Calculated properties

Calculations on HgPbF₄ (I4/mcm, No. 140) with DFT-r2SCAN yield a calculated band gap of 2.39 eV. Calculations on ZrPr₂S₅ (Pnma, No. 62) with DFT-HSE06 (remark: 4f levels left out) yield a calculated band gap of 1.81 eV. With DFT-HSE06, we obtain for Sr₂Ga₂F₁₀·H₂O (Cmce, No. 64) a calculated band gap of 8.14 eV. With DFT-r2SCAN, we obtain for FeCaGe (P4/nmm, No. 129) a calculated band gap of 0.00 eV. Calculations on BiCa₃Li₂O₆ (C2/m, No. 12) with DFT-HSE06 yield a calculated band gap of 0.43 eV. With DFT-HSE06, we obtain for VCu₃Cs₂F₁₂ (C2/m, No. 12) a calculated band gap of 3.29 eV. With DFT-HSE06, we obtain for Cs2CeYSe4 (P-3m1) a calculated band gap of 2.74 eV. Calculations on La₆CSe₃S₂ (C2/m, No. 12) with DFT-HSE06 yield a calculated band gap of 0.00 eV.